First-principles data

At the DFT-r2SCAN level, Al on Si's site next to Zr on Si's site in alpha-quartz SiO2 (P3221) shows a transition level above valence band (0/-1) of 0.95 eV.
At the DFT-r2SCAN level, a H_i-Zr_Al pair in AlN (remark: at or just beyond a band edge in HSE06) shows a transition level above valence band (-1/-2) of 5.24 eV.
At the DFT-HSE06 level, H_i in In7GeIrO8 (F-43m) shows a transition level above valence band (+1/0) of 1.38 eV and a transition level below conduction band (+1/0) of 0.00 eV.
At the DFT-r2SCAN level, a Cu_i-C_O pair in α-Al2O3 (remark: C_O–Cu_i(+4) may not be converged; the host may rearrange around C_O–Cu_i(+3); a level of C_O–Cu_i may be missing) shows a transition level above valence band (+4/+3) of 1.43 eV.